When tetragonal ErIrSi3 in I4mm, No. 107 is calculated with r²SCAN, the D(E) averaged from about 0.2 eV below to about 0.2 eV above EF is 1.103 states/eV per atom, the spin polarisation of the electronic states near the Fermi level is -79.24 % and the maximum local spin moment is 2.566 Bohr magnetons.